Simulation summary

- PtAg3Zn4 (P4/mmm), (110) surface, 10.2 Å film: HSE06 workfunction 4.52 eV
- HfPtPd2 (I4/mmm), (100)-oriented surface, 4.0 Å thick film: BEEF-vdW workfunction 4.67 eV